Simulation summary

hexagonal La2O3, complex formed by H at an interstitial site and an O interstitial, q = -1, O (6-fold) site, C2h symmetry by r2SCAN (remark: the structure may be metastable in r2SCAN) → mean bond length d_H–O from the defect H to its 2 nearest O atoms (70-atom host supercell, 1×1×1 k-mesh) 1.162 angstrom, hydrogen–oxygen contact distance to the closest acceptor in front of the defect's H (supercell of 70 sites, single-k-point sampling) 1.163 angstrom, smallest bond length r(O–H) at the defect centre (70-site cell, one-point Brillouin-zone sampling) 1.161 angstrom, total spin magnetic moment 0 μB